{"formula": "HfO2", "sg": "P42/nmc, #137", "case": "Mg_{Hf}", "xc": "r²SCAN", "d_NN(Mg–O) at q = +2 [angstrom]": 2.02, "magnitude of the Mg displacement from its lattice site for defect charge +2 [angstrom]": 0.30, "d_NN(Mg–O) at q = 0 [angstrom]": 1.97, "magnitude of the Mg displacement from its lattice site for defect charge 0 [angstrom]": 0.31}
{"formula": "an isolated pair of neutral Te and Bi atoms", "case": "lowest electronic state found, classical scattering by the repulsive part of the potential, by centre-of-mass energy", "xc": "scalar-relativistic Hartree-Fock", "remark": "not checked against measurements", "diffusion cross section at 100 eV [Å²]": 6.34, "diffusion cross section at 300 eV [Å²]": 4.12, "diffusion cross section at 1000 eV [Å²]": 2.40, "diffusion cross section at 3000 eV [Å²]": 1.33}
{"formula": "CuAl", "sg": "C2/m, #12", "case": "Va_{Al}, site of multiplicity 4 and symmetry m, lowest such form found, cell with β = 125°", "xc": "r²SCAN", "relaxation volume in a 100-site supercell [Å³]": -3.6}
{"formula": "the gas-phase dissociative electron attachment e⁻ + V(OiPr)3 → V(OiPr)2 + OiPr⁻", "xc": "r²SCAN-D4//ωB97X-D3(BJ)", "remark": "not checked against measurements", "thermodynamic energy threshold E_thr at 0 K [eV]": 1.89}
{"formula": "AlAs", "case": "substitutional vanadium on the aluminum site, neutral, 2 unpaired electrons, 1e20 defects/cm³", "xc": "r²SCAN + T-matrix and Boltzmann transport", "remark": "this method missed its lab check; leaves out scattering by the defect's spin or reorientation", "lattice thermal conductivity reduction at 300 K [%]": 43, "additional thermal resistivity at 300 K [m K/kW]": 7.6}
{"formula": "gaseous SiH2(N(CH3)2)2", "xc": "ωB97X-D3(BJ)", "electric dipole magnitude [D]": 0.93}
{"formula": "CH2NH2(ads) on Mo(111)", "xc": "rev-vdW-DF2", "minimum adsorbate–surface C–Mo distance [angstrom]": 2.27, "minimum adsorbate–surface N–Mo distance [angstrom]": 2.28, "maximum C-H bond length within the adsorbate [angstrom]": 1.13, "d_C–N of the adsorbed species [angstrom]": 1.49, "d_N–H of the adsorbed species [angstrom]": 1.03}
{"formula": "iridium (111) surface, bare before adsorption, with 7.9 × 10¹⁴ N atoms/cm² adsorbed", "case": "reaction NH3(g) → N(surface) + 3/2 H2(g), 0.76 nm² cell", "xc": "rev-vdW-DF2//r²SCAN+rVV10", "remark": "r2SCAN+rVV10 missed its lab check", "coverage-averaged reaction energy, 0 → this coverage [eV]": 1.02}
{"formula": "Σ15 (5-12)[11-2] symmetric tilt grain boundary in fcc Ag", "xc": "GGA-PBEsol", "remark": "the same calculation in r2SCAN missed its lab check", "excess energy of the grain boundary per unit area [J/m2]": 0.647}
{"formula": "alpha-Al2O3", "sg": "R-3c, #167", "case": "Be_{Al}, charge +3, Be relaxed off the site, no free-carrier scattering, 1e20 defects/cm³", "xc": "PBEsol (partly with r²SCAN force constants) + T-matrix and Boltzmann transport", "remark": "the same calculation in r2SCAN missed its lab check on dopants that give free carriers; the defect's scattering is probably a little low", "κ_L (⊥ c, 300 K) [W/m-K]": 26.6, "c-axis lattice thermal conductivity κ_L at 300 K [W/m-K]": 27.2}
{"formula": "amorphous ternary oxide containing gallium and zinc in a mole ratio of 2 to 1", "case": "Zn atom (bonded to 4 O; 3.14 Å from the defect) at an O vacancy (charge +2; the missing O was bonded to 1 Ga and 2 Zn; nearest metals Ga at 1.9 Å, Zn at 2.9 Å, Ga at 2.9 Å, Zn at 3.0 Å and Zn at 3.1 Å)", "xc": "r²SCAN", "remark": "such values missed their lab check; a learned potential made the glass; the sign means little, as η is near 1", "QCC C_Q for Zn-67 [MHz]": -35.3, "asymmetry parameter of the nuclear quadrupole interaction": 0.95}
{"formula": "gaseous Ta(iPr)Cl4", "case": "name: tetrachloro(isopropyl)tantalum", "xc": "binary-encounter-Bethe (BEB) theory on Hartree-Fock orbitals with an ωB97M-V threshold", "remark": "not checked against measurements; Hartree-Fock's electronic state may differ from DFT's", "electron-impact total ionization cross section (TICS) at 10 eV [Å²]": 0.000119, "electron-impact total ionization cross section (TICS) at 12 eV [Å²]": 0.265, "electron-impact total ionization cross section (TICS) at 15 eV [Å²]": 2.11, "electron-impact total ionization cross section (TICS) at 20 eV [Å²]": 7.72, "electron-impact total ionization cross section (TICS) at 30 eV [Å²]": 15.5, "electron-impact total ionization cross section (TICS) at 50 eV [Å²]": 22.0}
{"formula": "gaseous LaCl2(NCO)⁺", "case": "doublet, cation of: dichloro(isocyanato)lanthanum", "xc": "ωB97X-D3(BJ)", "max. Hirshfeld spin on any one Cl atom": 0.32, "Hirshfeld spin population on the isocyanato ligand": 0.68}
{"formula": "V", "sg": "Im-3m, #229", "case": "one carbon atom captured by a single vacancy, C next to 6 V", "xc": "r²SCAN", "remark": "not checked against measurements; run without spin, though r2SCAN would give the crystal moments", "binding energy E_b between the vacancy and the C interstitial (zero-point vibrations omitted, positive if binding is favourable) [eV]": 0.36, "interstitial C–vacancy binding energy including zero-point energy (positive = attractive) [eV]": 0.36}
{"formula": "dimer-reconstructed Si(100)-(2×1) surface with each dimer atom capped by one H", "case": "etch step (*Ge)2(*SiH)SiH + F2(g) → (*Ge)2SiHF + *SiHF (F2 breaking the Si-Si dimer bond; Ge in place of two of the site's Si neighbours), 1.18 nm² cell", "xc": "r²SCAN+rVV10", "length of the new Si-F bond in the product (shorter of two) [Å]": 1.60, "length of the new Si-F bond in the product (longer of two) [Å]": 1.60}
{"formula": "structural model 3 of SiO2 on (001)-oriented Si", "case": "O atom (bonded to 1 H at 1.05 Å and 2 Si at 1.72 Å; bonded to the added H; 4.2 Å into the amorphous SiO2 from the interface) at interstitial H (charge +1; 4.8 Å into the amorphous SiO2 from the interface) in a stack", "xc": "PBEsol ΔSCF on HSE06 geometries", "remark": "atoms' shifts narrowly missed their lab check; one small model of the interface", "O 1s core-level shift with respect to the mean binding energy in the interior of a-SiO2 without the defect [eV]": 2.71, "initial-state component of the O 1s binding-energy shift, referenced to the average peak position inside the pristine a-SiO2 [eV]": 2.83, "ΔBE(O 1s), final-state component, w.r.t. avg. BE inside defect-free a-SiO2 [eV]": -0.12}
{"formula": "Ti-doped polar orthorhombic Hf0.5Zr0.5O2 (Pca2₁) with Ti on 6.25% of cation sites", "case": "(111) film at +3% biaxial strain, one quasi-random Hf15Zr15Ti2O64 cell, uniform polarization reversal with oxygen crossing the cation planes, through Pbcm", "xc": "LDA", "remark": "the same calculation in r2SCAN+rVV10 missed its lab check; real films switch at far lower fields", "intrinsic coercive field from max. dE/dP along the path, forward switching [MV/cm]": 16.1, "intrinsic switching field from the maximum slope of the energy path, backward [MV/cm]": 17.4}
{"formula": "the gas-phase reaction In(iPr-fmd)3 + HF → InF(iPr-fmd)2 + HiPr-fmd", "case": "iPr-fmd: N,N'-diisopropylformamidinato", "xc": "r²SCAN-D4//PBE0-D3(BJ)", "remark": "not checked against measurements", "heat of reaction at 298 K (ΔH, negative if exothermic) [kJ mol⁻¹]": -0.9}
{"formula": "amorphous InGaZnO4", "case": "O atom (bonded to 4 In at 2.09 to 2.32 Å), defect-free, quenched sample 8", "xc": "r²SCAN with semicore states", "remark": "such values missed their lab check; a learned potential made the glass", "¹⁷O quadrupolar coupling constant C_Q [MHz]": -1.99}
{"formula": "cubic boron nitride", "case": "Cu replacing B, ground-state configuration in each charge state", "xc": "HSE", "remark": "not checked against measurements", "E(-/2-) - E_VBM [eV]": 3.77, "dε(-1/-2)/dP, referenced to the VBM [meV/GPa]": 5, "pressure derivative of the (-1/-2) level depth below the conduction-band minimum [meV/GPa]": -1}
{"formula": "bare Ru(0001)", "case": "reaction RuCp2 → C10H9Ru* + H* (by C-H scission; RuCp2 = bis(cyclopentadienyl)ruthenium) at a full inhibitor layer of pyridine (bound by pyridine → pyridine*; 2.5 per nm²), 1.57 nm² cell", "xc": "rev-vdW-DF2//r²SCAN+rVV10", "remark": "not checked against measurements; the inhibitors move aside, over an unknown barrier", "apparent barrier (transition state vs. separated reactants) [eV]": 0.73, "activation barrier relative to the adsorbed state [eV]": 1.40, "ΔE_TS, inhibited minus uninhibited surface, each at its best site [eV]": 2.45, "reaction energy from the separated reactants to the adsorbed products [eV]": -0.09}
{"formula": "ZnO", "case": "Va_{O}–Va_{O} complex, charge +1, spin 1/2, about C1 symmetry, nucleus: Zn with 3 O at 1.93 Å, 3.3 Å from the atom with the most spin", "xc": "DD-PBE0 on HSE06 geometries", "remark": "this charge is never the stable one; the isotropic part lacks core polarization", "isotropic hyperfine coupling constant of ⁶⁷Zn [MHz]": 65.4, "b(⁶⁷Zn) (hyperfine convention A∥ = a + 2b) [MHz]": 5.63}
{"formula": "bare molybdenum(110) versus amorphous Al2O3, OH coverage 7.2 nm⁻²", "case": "initial uptake of trimethylindium with no inhibitor, precursor at 10 Pa", "xc": "transition-state theory on rev-vdW-DF2//r²SCAN+rVV10 (no better than guessing on published processes)", "remark": "this method missed its lab check on sticking probabilities; first steps on ideal surfaces, not a film's selectivity; one patch of a glass that a learned potential made; the slab has a lower form; this approach missed its lab check on selectivity; uptake on Mo(110) may be too high", "orders of magnitude by which uptake on Mo(110) is faster than on Al2O3 at 150 °C": 0.0, "orders of magnitude by which uptake on Mo(110) is faster than on Al2O3 at 250 °C": 0.0, "orders of magnitude by which uptake on Mo(110) is faster than on Al2O3 at 350 °C": 0.1}
{"formula": "a-InGaZnO (In:Ga:Zn = 2:3:1)", "case": "O atom (bonded to 2 In, 1 Ga and 1 Zn; 3.88 Å from the defect) at interstitial H (charge -1; as a hydroxyl; nearest metals Ga at 2.5 Å, Ga at 2.7 Å, In at 2.8 Å, In at 3.0 Å and Ga at 3.2 Å)", "xc": "HSE06 on r²SCAN geometries", "remark": "such values missed their lab check; a learned potential made the glass; it may ionize in a larger cell; metals trap two of the electrons, and in HSE06 such forms are almost never as stable as charge +1", "¹⁷O quadrupolar coupling constant C_Q [MHz]": -3.36}
{"formula": "reaction Co(EtCp)2* → Co(EtCp)* + (EtCp)* on Al/Co-terminated CoAl(110)", "xc": "RPBE//rev-vdW-DF2", "remark": "this method puts whole depositions too far uphill", "reaction energy with each species adsorbed separately [eV]": -1.24}
{"formula": "HBr adsorbed on low-cristobalite SiO2(101) with a surface Si–CH3 density of 4.9 nm⁻²", "case": "coverage 0.61 per nm², intact", "xc": "r²SCAN+rVV10", "smallest H-acceptor separation among adsorbate-donated Br-H···O hydrogen bonds [angstrom]": 1.92, "maximum adsorption-induced Br–H bond length change [angstrom]": 0.023}
{"formula": "dissociative attachment of a free electron to LaF2 (gas phase, products LaF⁻ and F)", "xc": "B2GP-PLYP-D3(BJ)//ωB97X-D3(BJ)", "remark": "not checked against measurements; spin-contaminated", "thermodynamic energy threshold E_thr at 0 K [eV]": 5.92}
{"formula": "Ge(100)-(2×1), with one H on each dimer atom", "case": "band of the bend of GeH bonded to three Ge (2 modes per cell) at the reacting site after the step Ge-H* + HfCl4 → Ge-HfCl3* + HCl, 1.3 nm² cell", "xc": "rev-vdW-DF2", "remark": "not checked against measurements; the product may have lower forms", "IR intensity per cell with the field normal to the surface [km/mol]": 0.7}
{"formula": "Na2PdH2", "sg": "I4/mmm", "case": "r2SCAN structure", "xc": "HSE", "ballistic-limit conductance per cross-sectional area, current crossing the (001) plane [×10¹⁵ S/m²]": 0.0196, "ballistic-limit conductance per cross-sectional area, current crossing the (100) plane [×10¹⁵ S/m²]": 0.0850, "ballistic-limit conductance per cross-sectional area, current crossing the (110) plane [×10¹⁵ S/m²]": 0.0889, "ballistic-limit conductance per cross-sectional area, current crossing the (101) plane [×10¹⁵ S/m²]": 0.0814, "ballistic-limit conductance per cross-sectional area, current crossing the (111) plane [×10¹⁵ S/m²]": 0.0869}
{"formula": "gas-phase ion-pair formation e⁻ + SiH2(PMe3) → SiH(PMe3)⁺ + H⁻ + e⁻", "xc": "ωB97M-V//ωB97X-D3(BJ)", "remark": "not checked against measurements", "thermodynamic energy threshold E_thr at 0 K [eV]": 8.61}
{"formula": "amorphous In-Ga-Zn oxide (In:Ga:Zn = 1:3:2)", "case": "O atom (neighbours Ga at 1.84 Å (which has 4 O), Zn at 1.90 Å (3 O), Zn at 2.13 Å (4 O), In at 2.37 Å (6 O); 3.01 Å from the defect) at an O vacancy (charge +2; the missing O was bonded to 1 In, 1 Ga and 1 Zn; nearest metals Zn at 2.4 Å, In at 2.9 Å, Ga at 3.2 Å, Ga at 3.3 Å and Ga at 3.4 Å)", "xc": "LAK ΔSCF on r²SCAN geometries", "remark": "not checked against measurements; a learned potential made the glass; without the cell's charged background, about 0.2 eV higher per unit of positive charge", "ΔBE(O 1s) relative to the O mean in the defect-free film [eV]": 0.77}
{"formula": "alpha-AlF3", "sg": "R-3c, #167", "case": "Ta_{Al}, in the growth that favours it most, with chemical potentials relative to the elements of -0.07 eV for Ta and -3.04 eV for Al", "xc": "r²SCAN with HSE06 band edges", "remark": "not checked against measurements", "E_form at the VBM (q = +1) [eV]": -4.54, "E_form at the VBM (q = 0) [eV]": 2.44, "E_form at the VBM (q = -1) [eV]": 11.65, "E_form (E_F at midgap) [eV]": 0.71}